Task: estimate the HSE06 on r2SCAN geometries result for an In atom (bonded to 6 O; 3.37 Å from the defect) at an O vacancy holding two H (charge +2; as one H on metal and a hydroxyl; the missing O was bonded to 3 In and 1 Zn; nearest metals In at 1.8 Å, Zn at 2.0 Å, In at 2.4 Å, In at 2.6 Å and Ga at 3.5 Å) in a-InGaZnO4 (remark: such values missed their lab check, which had only other elements; a learned potential made the glass; includes a lasting rearrangement of the glass).
Answer: ¹¹⁵In NQCC (C_Q) -251 MHz